Simulation summary

ZnNaCs₂F₆ in Fm3̄m, under 4 GPa pressure | r2SCAN+D3(BJ) | volume 14.9 Å³ per atom
AlSc₆N₇ in Immm, (001) in-plane biaxial strain of +1.6% | HSE06 | volume 11.2 Å³ per atom